DFT results

B3 BeSe | GGA-PBEsol | B0 81 GPa [experimental value: bulk modulus = 92 GPa (zincblende)]
tetragonal CuRh (space group P4/mmm) | GGA-PBE | B0 184 GPa
trigonal AlNbCO (space group P3m1) | GGA-PBEsol | B0 155 GPa
BN (space group F-43m), -1% biaxial strain in the (001) plane | GGA-PBEsol | B0 408 GPa [experimental value: unstrained BN (cubic, F-43m): bulk modulus = 369 GPa]
rocksalt PbTe | GGA-PBE | B0 39 GPa [experimental value: bulk modulus = 40.1 GPa]
TiMoCu2 (space group Pmmm) | PET-OMat-S (machine-learned potential) | B0 158 GPa
tetragonal NiPtAl (space group I4mm) | PET-OMat-S (machine-learned potential) | B0 182 GPa
tetragonal NbWC (space group P4/nmm) | GGA-PBEsol | B0 295 GPa